First-principles data

trigonal RhGe4 (P3_121), r2SCAN structure by r²SCAN + Boltzmann transport with a constant mean free path (remark: this method missed its lab check; so anisotropic that a polycrystal's value can lie far from the mean) => ordinary weak-field Hall coefficient at 295 K (negative if electron-like) (field along a) 7.25 ×10⁻¹⁰ m³/C, ordinary weak-field Hall coefficient at 295 K (negative if electron-like) (field along c) 22.5 ×10⁻¹⁰ m³/C, ordinary weak-field Hall coefficient at 295 K (negative if electron-like) (averaged over directions) 12.3 ×10⁻¹⁰ m³/C